Computed values

CaAg2SnTe4 (I-42m) by PET-OMAD-S (machine-learned potential) => formation energy -0.38 eV per atom
UFe2Ge2 (I4/mmm) by PBEsol => formation energy -0.26 eV per atom